MgZn6O7 in Imm2, +2% biaxial strain in the (001) plane by rigid-ion Morse (force field) → energy relative to the unstrained cell 1.974 meV/atom, mean in-plane stress, positive in tension 1.265 GPa
InGa4Sb5 in I-4m2 by PET-OMAD-S+D3(BJ) (machine-learned potential) → elastic constant C44 32.26 GPa, Poisson's ratio (Hill average) 0.299, Vickers hardness (empirical estimate) 3.613 GPa, longitudinal speed of sound in a polycrystal 3.789 km/s, transverse speed of sound in a polycrystal 2.028 km/s, elastic Debye temperature 220.5 K